r2SCAN+rVV10 predicts that calcium yttrium oxide (CaY$_2$O$_2$) in I4/mmm has a G-modulus of 25.5 GPa, an E of 64.0 GPa, a Poisson's ratio (μ) of 0.26, a D$_{calc}$ of 3.19 g/cm^3, an incompressibility K of 42.3 GPa and a universal elastic anisotropy index of 1.9. DFT (r2SCAN) predicts that Ba$_3$Ge$_2$B$_6$O$_{16}$ in P$\bar{1}$ has a G-modulus of 43.5 GPa, an E of 111 GPa, a Poisson's ratio (μ) of 0.27, a D$_{calc}$ of 4.54 g/cm^3, an incompressibility K of 78.7 GPa and a universal elastic anisotropy index of 1.2. DFT (r2SCAN) predicts that the Sr-Pt-Ga compound Sr$_2$PtGa$_2$ in C2/m has a G-modulus of 19.3 GPa, an E of 51.0 GPa, a Poisson's ratio (μ) of 0.32, a D$_{calc}$ of 6.31 g/cm^3, an incompressibility K of 45.0 GPa and a universal elastic anisotropy index of 0.40. DFT (r2SCAN) predicts that Nb5Si3P in P63/mcm has a G-modulus of 83.9 GPa, an E of 220 GPa, a Poisson's ratio (μ) of 0.31, a D$_{calc}$ of 6.86 g/cm^3, an incompressibility K of 188 GPa and a universal elastic anisotropy index of 0.64. DFT (r2SCAN) gives ScRu3B4 in Cmcm a G-modulus of 166 GPa, an E of 414 GPa, a Poisson's ratio (μ) of 0.25, a D$_{calc}$ of 7.76 g/cm^3, an incompressibility K of 274 GPa and a universal elastic anisotropy index of 0.13. r2SCAN+rVV10 gives PdTeO$_3$ in P2$_1$/m a G-modulus of 19.4 GPa, an E of 50.3 GPa, a Poisson's ratio (μ) of 0.30, a D$_{calc}$ of 6.19 g/cm^3, an incompressibility K of 39.7 GPa and a universal elastic anisotropy index of 4.1. r2SCAN+rVV10 gives MoCs$_2$O$_2$S$_2$ in C2/c a G-modulus of 8.0 GPa, an E of 21.0 GPa, a Poisson's ratio (μ) of 0.32, a D$_{calc}$ of 3.95 g/cm^3, an incompressibility K of 17.6 GPa and a universal elastic anisotropy index of 1.5. DFT (r2SCAN) gives Ta2Rh2InSb in I-42d a G-modulus of 72.7 GPa, an E of 192 GPa, a Poisson's ratio (μ) of 0.32, a D$_{calc}$ of 11.5 g/cm^3, an incompressibility K of 178 GPa and a universal elastic anisotropy index of 0.03. DFT (r2SCAN) predicts that ThAgAsO in P4/nmm has a G-modulus of 59.5 GPa, an E of 153 GPa, a Poisson's ratio (μ) of 0.28, a D$_{calc}$ of 9.75 g/cm^3, an incompressibility K of 113 GPa and a universal elastic anisotropy index of 0.34. DFT (r2SCAN) gives the Hf-Ni-Rh-Cu compound HfNiRhCu in Pmmm a G-modulus of 85.4 GPa, an E of 224 GPa, a Poisson's ratio (μ) of 0.31, a D$_{calc}$ of 12.1 g/cm^3, an incompressibility K of 195 GPa and a universal elastic anisotropy index of 0.37. DFT (r2SCAN) predicts that Mg3Ir3Ga2B in P-62m has a G-modulus of 68.8 GPa, an E of 179 GPa, a Poisson's ratio (μ) of 0.30, a D$_{calc}$ of 10.6 g/cm^3, an incompressibility K of 148 GPa and a universal elastic anisotropy index of 0.29. DFT (r2SCAN) predicts that La2CrO6 in C2/c has a G-modulus of 37.3 GPa, an E of 100 GPa, a Poisson's ratio (μ) of 0.35, a D$_{calc}$ of 5.51 g/cm^3, an incompressibility K of 108 GPa and a universal elastic anisotropy index of 0.94.